r²SCAN+rVV10 gives the etch reaction AlF3(s) + Hacnac(g) → AlF2(acnac)(g) + HF(g) (acnac = 4-iminopent-2-en-2-olate) of bulk solid phase of AlF3 (space group R-3c) an energy of the overall reaction per atom removed of 2.35 eV.

RPBE gives a vacancy–H defect pair (V_B–H_i) in h-boron nitride (space group P63/mmc, no. 194) (at the measured lattice, charge -2, C1 symmetry, local vibrational mode: the only one, mainly a stretch of N-H) (remark: the structure may be metastable in r2SCAN; rough, as the stretch pulls hard on its neighbours) a harmonic vibrational frequency of 2593 1/cm.